First-principles data

Calculations on InBiTa2O8 [P-1] with hybrid DFT (HSE06) (remark: doubtful: the cell and its end members may not have kept one structure) yield an enthalpy of mixing ΔH_mix from the P-1 end members BiTaO4 and InTaO4 of 9.396 meV atom⁻¹.